DFT results

[DFT-PBEsol] TiO2 in the rutile structure, (110) film clamped to the lattice of IrO2, space group Cmm2 (remark: not checked against measurements): energy cost of straining the stress-free cell = 128.3 meV per formula unit, average in-plane stress (tensile positive) = 5.3 GPa, in-plane film strain due to the basal lattice mismatch (positive if tensile) = -2.63 %, in-plane film strain due to the mismatch in c (positive if tensile) = 7.32 %
[r2SCAN+rVV10] perovskite LaAlO3, (001) film at +2% biaxial strain, space group Imma (remark: not checked against measurements): energy cost of straining the stress-free cell = 45.1 meV per formula unit, average in-plane stress (tensile positive) = 6.7 GPa
[DFT (LDA)] CaTiO3 perovskite, Pnma phase, (111) film biaxially strained by 0% (remark: not checked against measurements): energy cost of straining the stress-free cell = 3.5 meV per formula unit, average in-plane stress (tensile positive) = 1.2 GPa
[DFT-PBEsol] Hf-substituted anatase TiO2 (1 Hf on Ti sites per 8 formula units), (101) film coherently strained by -2% in plane, Cm space group (remark: not checked against measurements): energy cost of straining the stress-free cell = 22.5 meV per formula unit, average in-plane stress (tensile positive) = -4.9 GPa
[DFT-PBEsol] cell of 16 MgO formula units in the NaCl structure with 4 Be substituting for Mg, single SQS, (111) film coherently strained to NbN, space group P1 (remark: not checked against measurements; the rock-salt cell is probably only metastable; the rock-salt cell is far from its ideal form; for one orientation of the dopants): energy cost of straining the stress-free cell = 36.6 meV per formula unit, average in-plane stress (tensile positive) = -1.6 GPa, applied biaxial strain (positive for tension) = 4.94 %
[DFT-PBEsol] rutile TiO2 with 2 Y for Ti and 1 O vacancy in 8 formula units, lowest arrangement found, (110) film at -2% biaxial strain, space group Cm (remark: not checked against measurements; for one orientation of the dopants; its symmetry isn't settled): energy cost of straining the stress-free cell = 34.1 meV per formula unit, average in-plane stress (tensile positive) = -6.2 GPa
[DFT (LDA)] perovskite (SrTiO3)_4 containing 1 substitutional Hf at Ti positions, (001) epitaxial film at a biaxial misfit strain of -3%, P4 phase (remark: not checked against measurements; for one orientation of the dopants): energy cost of straining the stress-free cell = 72.1 meV per formula unit, average in-plane stress (tensile positive) = -8.5 GPa
[DFT (LDA)] perovskite SrZrO3, (111) film at 0% biaxial strain, space group Pnma (remark: not checked against measurements): energy cost of straining the stress-free cell = 0.8 meV per formula unit, average in-plane stress (tensile positive) = 0.5 GPa